DFT results

1. ordered Hg0.25Zn0.75S0.75Se0.25 (space group P3m1): DFT (LDA) electron effective mass 0.10 mₑ
2. MnSn2Te4 (space group C2/m): MACE-MPA-0 (machine-learned potential) formation energy from the elements -0.2 eV per atom
3. CsLi2P (space group R-3m): DFT (PBEsol) theoretical band-gap energy 0.6 eV
4. Ge5La (space group Immm): DFT (r2SCAN) formation energy from the elements -0.3 eV per atom
5. I3Mg3P (space group Pm): DFT (PBEsol) (remark: doubtful) harmonic average of the effective mass of holes over crystal directions 0.621 mₑ
6. GePb3S4 (space group Amm2): MACE-MPA-0 (machine-learned potential) atomic volume 26 Å³ per atom
7. CaGe2Zn2 (space group I4/mmm): vdW-DF2 N(E) within ~0.2 eV of E_F 0.375 states/eV per atom
8. CsLaO8Te2 (space group P-3m1): AM05 average high-frequency dielectric constant 2.777, directionally averaged long-wavelength refractive index 1.667, birefringence Δn (n_e − n_o) -0.030